Calculated properties

orthorhombic IrPdGe2 (space group No. 26) / r²SCAN / unscreened plasma energy of free electrons 3.67 eV / least unscreened plasma energy over polarisations 2.58 eV / lowest plasmon 19.31 eV / sunlight absorbed by an opaque piece 48 % / daylight through a 10 nm film 22 % / width of hyperbolic range 0.00 eV